Calculated properties

Task: estimate the B2GP-PLYP-D3(BJ)//ωB97X-D3(BJ) result for the gas-phase ion-pair formation e⁻ + 4-CF3C6H4NH2 → C7H5F3N⁺ (SMILES [NH]c1ccc(C(F)(F)F)cc1) + H⁻ + e⁻ (parent molecule: 4-(trifluoromethyl)aniline) (remark: not checked against measurements).
Answer: thermochemical threshold energy at 0 K 11.82 eV